Calculated properties

1. SnAg2Se3 [Cc]: r2SCAN electronic part of the relative permittivity at the r²SCAN level 8.94
2. Cu2SiSe3 [Cc]: r2SCAN electronic part of the relative permittivity at the r²SCAN level 10.18
3. CuAgS [Pnma]: r2SCAN electronic part of the relative permittivity at the r²SCAN level 10.55
4. Sn2BeMgP4 [I-4]: r2SCAN electronic part of the relative permittivity at the r²SCAN level 9.18
5. wurtsalt ZrZnN2: r2SCAN electronic part of the relative permittivity at the r²SCAN level 7.91
6. Bi3Y12SbO28 [C2/m]: r2SCAN electronic part of the relative permittivity at the r²SCAN level 4.28
7. HfCdO3 [Pnma]: r2SCAN electronic part of the relative permittivity at the r²SCAN level 4.70
8. chalcopyrite CuGaTe2 [I-42d]: r2SCAN electronic part of the relative permittivity at the r²SCAN level 11.69; vs expt.: electronic permittivity 8 (298 K, from refractive index squared)
9. LiGeSbTe3 [P3m1]: r2SCAN electronic part of the relative permittivity at the r²SCAN level 24.27
10. CaWO4 [I41/a]: r2SCAN electronic part of the relative permittivity at the r²SCAN level 3.53; vs expt.: electronic permittivity 3.5 (single crystal, along c)
11. HfZnF6 [Fm-3m]: r2SCAN electronic part of the relative permittivity at the r²SCAN level 2.07
12. In3Al8AsP12 [P1]: r2SCAN electronic part of the relative permittivity at the r²SCAN level 9.60